HSE06 on r2SCAN geometries run on a-InGaZnO4 at a low density of 5.53 g/cm³, In atom (bonded to 4 O; to 5 O without the defect; 2.54 Å from the defect) at interstitial H (charge -1; as a hydroxyl; nearest metals Zn at 2.4 Å, Ga at 2.5 Å, In at 2.5 Å, In at 2.8 Å and Ga at 3.2 Å) (remark: such values missed their lab check, which had only other elements; a learned potential made the glass; metals trap two of the electrons, and in HSE06 such forms are almost never as stable as charge +1; includes a lasting rearrangement of the glass; the sign means little, as η is near 1) finished: ¹¹⁵In quadrupole coupling C_Q (eQV_zz/h) = 270 MHz